[r²SCAN ΔSCF on r²SCAN+rVV10 geometries] adsorbate-free W(110), surface W atom (bonded to 10 W, and to 2 O and Mo of the adsorbate; 0.1 Å above the adsorbate-free surface's top heavy atom) beside intact adsorbed MoO2Cl2, coverage 0.88 per nm² (remark: its lab check passed, but had no case like this; partly dissociated, with a bond stretched by over 18%; at best metastable, as a reacted form is lower): core-level W 4f7/2 binding energy (from the Fermi level, calibrated to one measured line) = 31.62 eV, core-level W 4f7/2 binding-energy shift (relative to the substrate's own line) = 0.23 eV, initial-state part of the W 4f7/2 shift (relative to the substrate's own line) = 0.38 eV, final-state (screening) part of the W 4f7/2 shift (relative to the substrate's own line) = -0.15 eV